Computed values

PbMn₂I₆ (space group C2/m, No. 12), 2D form, 2 layers
functional: HSE06+D3
maximum local spin moment: 4.555 μ_B